{"compound": "Mg7Zr2", "space_group": "#162", "method": "r²SCAN", "interband imaginary permittivity ε″ at 0.5 eV": 90, "interband imaginary permittivity ε″ at 0.75 eV": 58, "interband imaginary permittivity ε″ at 1 eV": 43, "interband imaginary permittivity ε″ at 1.25 eV": 43, "interband imaginary permittivity ε″ at 1.5 eV": 42, "interband imaginary permittivity ε″ at 2 eV": 27}
{"compound": "garnet-type Na3Sc2V3O12", "method": "r²SCAN", "3d orbital population per Sc atom (occupied states)": 1.1, "scandium 3d band centre (filled states only, valence band top at zero) [eV]": -2.56, "3d orbital population per V atom (occupied states)": 2.9, "vanadium 3d band centre (filled states only, valence band top at zero) [eV]": -3.00, "2p orbital population per O atom (occupied states)": 4.9, "oxygen 2p band centre (filled states only, valence band top at zero) [eV]": -1.86}
{"compound": "La2NiPtO6", "space_group": "#12", "method": "HSE", "calculated min. direct gap [eV]": 3.55, "bandgap calculated with spin–orbit coupling (SOC) [eV]": 3.46}
{"compound": "Sb2Si3O9", "space_group": "#176", "method": "r2SCAN+rVV10", "mean atoms-in-molecules (AIM) charge on Sb [e]": 2.11, "mean atoms-in-molecules (AIM) charge on Si [e]": 3.34, "mean atoms-in-molecules (AIM) charge on O [e]": -1.58}
{"compound": "AcHIBr", "space_group": "R3m", "method": "r2SCAN+rVV10", "CBM effective mass [mₑ]": 0.64}
{"compound": "FrReF6", "space_group": "R-3m", "method": "r²SCAN", "CBM effective mass [mₑ]": 15.00}
{"compound": "Sr2La4Sb3N2", "space_group": "#139", "method": "r2SCAN+rVV10", "Sr-4d N(EF) per eV per Sr atom": 0.059, "La-5d N(EF) per eV per La atom": 0.54, "La-4f N(EF) per eV per La atom": 0.044, "Sb-5s N(EF) per eV per Sb atom": 0.002, "Sb-5p N(EF) per eV per Sb atom": 0.086, "N-2p N(EF) per eV per N atom": 0.029}
{"compound": "Pt3Sb2", "space_group": "#72", "method": "r²SCAN", "mean atoms-in-molecules (AIM) charge on Pt [e]": -0.57, "mean atoms-in-molecules (AIM) charge on Sb [e]": 0.85}
{"compound": "Ni2In-type ytterbium(II) hydride", "method": "r²SCAN", "density of states at the Fermi level with spin-orbit coupling [per eV per atom]": 0.26}
{"compound": "Rb6Ta4S25", "space_group": "#15", "method": "r2SCAN+rVV10", "mean atoms-in-molecules (AIM) charge on Rb [e]": 0.85, "mean atoms-in-molecules (AIM) charge on Ta [e]": 2.08, "mean atoms-in-molecules (AIM) charge on S [e]": -0.54}
{"compound": "SrAgVO4", "space_group": "#11", "method": "r²SCAN", "closest V–O contact distance [Å]": 1.70, "closest Ag–O contact distance [Å]": 2.41, "closest Sr–O contact distance [Å]": 2.45}
{"compound": "Sr2CoB10", "space_group": "#55", "method": "r²SCAN", "maximum sphere-projected spin moment [μ_B]": 0.95, "energy change from the most favourable altermagnetic order to the most favourable competing order [meV per magnetic atom]": -39}